{"formula": "Sr2CoSbO6", "sg": "P21/c", "xc": "r²SCAN+U", "normalized volume derivative of the magnetic moment, (V/M)(dM/dV)": 0.02, "bulk modulus B [GPa]": 152}
{"formula": "ZrCoNiSi2", "sg": "I-4m2", "xc": "r²SCAN", "minimum cobalt–silicon bond distance d_min [Å]": 2.24, "minimum nickel–silicon bond distance d_min [Å]": 2.24, "minimum zirconium–silicon bond distance d_min [Å]": 2.91}
{"formula": "C17H19ClN2O", "sg": "P-1", "xc": "r²SCAN+rVV10", "electric field gradient Vzz at O [×10²¹ V/m²]": 13.0, "O quadrupolar asymmetry parameter ηQ": 0.25, "O quadrupolar coupling constant CQ (absolute value) [MHz]": 8.05, "highest ν_NQR(O) [MHz]": 2.38, "electric field gradient Vzz at Cl [×10²¹ V/m²]": 34.9, "Cl quadrupolar asymmetry parameter ηQ": 0.13}
{"formula": "potassium chromite", "sg": "R-3m", "xc": "r²SCAN+U", "elastic tensor component C11 [GPa]": 269, "elastic tensor component C12 [GPa]": 68.8, "elastic tensor component C13 [GPa]": 59.6, "elastic tensor component C33 [GPa]": 248, "elastic tensor component C44 [GPa]": 63.5, "elastic tensor component C14 [GPa]": 20.4}
{"formula": "Sc12Ni6Ag", "sg": "Im-3", "xc": "r²SCAN", "atomic volume [Å³/atom]": 19}
{"formula": "KCrHfS4", "sg": "Pm", "xc": "r²SCAN", "effective electron mass in the b direction [mₑ]": 0.39, "electron mass 3° off the a-axis [mₑ]": 2.4, "effective mass of electrons at an angle of 3° to the normal of the ab plane [mₑ]": 15}
{"formula": "KGdMnS3", "sg": "Cmcm", "xc": "r²SCAN+rVV10", "c-axis electron effective mass [mₑ]": 2.1, "electron effective mass along a [mₑ]": 2.6, "effective electron mass in the b direction [mₑ]": 20}
{"formula": "LiSr3In2", "sg": "P-3m1", "xc": "r²SCAN", "n(In 5s) per atom summed over filled states": 1.7, "indium 5s band centre (filled states only, Fermi level at zero) [eV]": -5.05, "n(In 5p) per atom summed over filled states": 3.1, "indium 5p band centre (filled states only, Fermi level at zero) [eV]": -0.98}
{"formula": "V2RuB2", "sg": "P4/mbm", "xc": "r²SCAN", "Ru quadrupolar coupling constant CQ (absolute value) [MHz]": 118, "highest ν_NQR(Ru) [MHz]": 35.4, "electric field gradient Vzz at B [×10²¹ V/m²]": 0.13, "B quadrupolar asymmetry parameter ηQ": 0.09, "B quadrupolar coupling constant CQ (absolute value) [MHz]": 0.126, "highest ν_NQR(B) [MHz]": 0.063}
{"formula": "InSb2Se", "sg": "P21/m", "xc": "HSE06", "calculated energy gap [eV]": 0.0}
{"formula": "SrPt5Ge3", "sg": "Cmcm", "xc": "r²SCAN", "imaginary part of the interband dielectric function at 0.5 eV": 48, "imaginary part of the interband dielectric function at 0.75 eV": 37, "imaginary part of the interband dielectric function at 1 eV": 29, "imaginary part of the interband dielectric function at 1.25 eV": 24, "imaginary part of the interband dielectric function at 1.5 eV": 24, "imaginary part of the interband dielectric function at 2 eV": 18}
{"formula": "Ti2Pd8Zn", "sg": "C2/m", "xc": "r²SCAN", "R(450 nm) [%]": 62, "R(550 nm) [%]": 59, "R(633 nm) [%]": 59, "R(650 nm) [%]": 59}
{"formula": "HfZr2Se4", "sg": "C2/m", "xc": "r²SCAN", "elastic tensor component C46 [GPa]": 15.5}
{"formula": "Rh4Pt4Sn", "sg": "I4/mmm", "xc": "r²SCAN", "ρλ product along the least favorable axis [×10⁻¹⁶ Ω m²]": 7.21}
{"formula": "Ba2Ag3In4Al", "sg": "P-4m2", "xc": "r²SCAN", "CIE 1976 lightness": 79, "CIE 1976 a* coordinate": 6, "b*": 5, "C*ab": 8}
{"formula": "CmPN3", "sg": "P21", "xc": "r²SCAN", "density of states at the Fermi level [per eV per atom]": 0.19}
{"formula": "Ba6AsP2Cl3", "sg": "C2/m", "xc": "r²SCAN+rVV10", "calculated energy gap [eV]": 1.3}
{"formula": "CsMgPO4·6H2O", "sg": "P63mc", "xc": "r²SCAN+rVV10", "n(Cs 5p) per atom summed over filled states": 6.0, "barycentre of the filled part of the Cs 5p band referenced to the valence band edge Ev [eV]": -6.12, "n(H 1s) per atom summed over filled states": 0.4, "barycentre of the filled part of the H 1s band referenced to the valence band edge Ev [eV]": -6.62, "n(P 3p) per atom summed over filled states": 1.1, "barycentre of the filled part of the P 3p band referenced to the valence band edge Ev [eV]": -4.29}
{"formula": "Sc6N5", "sg": "C2/m", "xc": "r²SCAN", "bulk modulus B [GPa]": 175}
{"formula": "YGaF6", "sg": "C2/m", "xc": "r²SCAN+rVV10", "minimum gallium–fluorine bond distance d_min [Å]": 1.86, "minimum yttrium–fluorine bond distance d_min [Å]": 2.15}
{"formula": "Ni3Mn2W(PO4)6", "sg": "P1", "xc": "r²SCAN+U", "electric field gradient Vzz at W [×10²¹ V/m²]": -10.1, "W quadrupolar asymmetry parameter ηQ": 0.87}
{"formula": "NiInO3", "sg": "Pnma", "xc": "r²SCAN+U", "n(O 2p) per atom summed over filled states": 4.9, "oxygen 2p band centre (filled states only, Fermi level at zero) [eV]": -3.23}
{"formula": "SrCaGa2Sn2", "sg": "P63/mmc", "xc": "r²SCAN", "atomic volume [Å³/atom]": 27}
{"formula": "V3O5F", "sg": "P-1", "xc": "r²SCAN+U shifted to the HSE06 gap", "principal refractive index at 589 nm (16° from a)": 2.18, "refractive index for 589 nm light polarised at an angle of 26° to the b-axis": 2.51, "n (λ = 589 nm, E at 39° to c)": 2.80}